DFT results

We ran sX-LDA on a (001) slab of Pd2Au4In3 (about 8 Å thick (on the ordered crystal's own axes)) and found that its density of states within about 0.2 eV of the Fermi level is 0.284 states/eV per atom. We ran DFT-r2SCAN on Co substituting for Ni (next to 2 Fe, 2 Mn and 8 Ni) in MnFeNi6 (P4/mmm) (1 in 24) and found that its density of states within about 0.4 eV of the Fermi level is 0.509 states/eV per atom, its spin polarisation near the Fermi level is -39.62 %, its net spin moment of the cell is 44.19 μB and its largest spin moment on one atom is 3.643 μB. When a neutral vacant Pt site (4-fold site) in Ca2Pt3NiGe4 (P-4m2, No. 115) (30-atom cell, from the pure elements) is calculated with DFT-r2SCAN, the defect formation energy is 1.6 eV. We ran DFT-HSE06 on LaIr2SnSb (P4/nmm) and found that its density of states within about 0.2 eV of the Fermi level is 0.373 states/eV per atom. When HfNbWC3(11-20) surface (P3m1, No. 156) (6.3 Å film) is calculated with DFT-HSE06, the computed band gap is 0.0 eV. When SrSnS2(100) surface (P21/m, No. 11) (4.2 Å film) is calculated with DFT-PBEsol, the ionization potential is 4.5 eV. When Bi substituting for As (site 2 of 2) in Ga7P3As4 (R3) (1 in 8) is calculated with MACE-MPA-0 (machine-learned potential), the substitution energy is 1.3 eV. We ran SevenNet-l3i5 (machine-learned potential) on I substituting for Te (site 1 of 7) in W4STe7 (P3m1) (1 in 28) (remark: doubtful: it includes the strain energy of another functional's geometry) and found that its substitution energy is 0.4 eV. When In on the Si site in TiPdSi (Pnma, No. 62) (1 in 8) is calculated with mBEEF (remark: doubtful: it includes the strain energy of another functional's geometry), the substitution energy is 2.1 eV. We ran DFT-HSE06 on MnGa3 (P42/mnm, No. 136) and found that its net moment is 0.3 μB per atom. We ran PET-OMat-S (machine-learned potential) on Sn on the Mg site (13-fold site) in Mg6PtGa2 (P31m, No. 157) (1 in 36) and found that its substitution energy is 0.2 eV. We ran DD-r2SCANH on P on the O site (site 3 of 3) in hexagonal perovskite Ba5Nb4O15 (1 in 15) and found that its computed widest gap near the Fermi level is 0.606 eV and its computed gap between filled and empty levels is 0.000 eV. In the lab, undoped Ba5Nb4O15 (layered perovskite, P-3m1) shows a band gap of 3.85 eV.